{"compound": "alpha-quartz germanium dioxide", "space_group": "P3_121", "system": "(0001) surface, d_slab = 7.5 Å", "method": "PET-OMat-S+D3(BJ) (machine-learned potential)", "surface energy [J/m²]": 1.05}
{"compound": "W3MoSe4Te4", "space_group": "Cm", "system": "neutral Se interstitial, 24-atom cell, from the pure elements", "method": "PBE+D3(BJ)", "formation energy [eV]": 3.63}
{"compound": "AlGa5As6", "space_group": "P3m1", "system": "germanium substituting for gallium (site 1 of 5), 1/15 substitution", "method": "RPBE", "remark": "doubtful: it includes the strain energy of another functional's geometry", "substitution energy [eV]": 1.10}
{"compound": "PdSeO3", "system": "neutral Se vacancy in a sheet, 20-atom cell, from the pure elements", "method": "MACE-MPA-0 (machine-learned potential)", "formation energy [eV]": 3.29}